crystal	symmetry	functional	result
monoclinic Br1 Ca1 Cl3 In1 Tl1	Cm	DFT-r2SCAN	mean nearest-neighbor distance d_NN(Br) 2.940 Å; mean nearest-neighbor distance d_NN(Cl) 2.712 Å
triclinic ordered CaBr3.5Cl0.5	P1	DFT-r2SCAN	mean nearest-neighbor distance d_NN(Br) 2.663 Å
monoclinic Ba1 Br1 Cl1 H1	Pm	DFT-r2SCAN	mean nearest-neighbor distance d_NN(Br) 3.047 Å; mean nearest-neighbor distance d_NN(Cl) 3.006 Å
CsYIn2Br3Cl3	P1	DFT-PBEsol	mean nearest-neighbor distance d_NN(Br) 2.796 Å
triclinic Br2 Cl1 H3 I3 K3	P1	DFT-PBEsol	mean nearest-neighbor distance d_NN(Br) 1.551 Å
triclinic Ag1 Au1 Br2 Cl2	P-1	r²SCAN+D3(BJ)	mean nearest-neighbor distance d_NN(Br) 2.454 Å
monoclinic Br3 Cl3 Rb2 Te1	Cm	DFT-r2SCAN	mean nearest-neighbor distance d_NN(Br) 2.712 Å; mean nearest-neighbor distance d_NN(Cl) 2.556 Å
monoclinic Br1 Cd1 Cl3 K2	Cm	DFT-HSE06	mean nearest-neighbor distance d_NN(Br) 2.860 Å; mean nearest-neighbor distance d_NN(Cl) 2.615 Å
triclinic Bi1 Br4 Cl2 In1 Rb2	P1	DFT-HSE06	mean nearest-neighbor distance d_NN(Br) 2.874 Å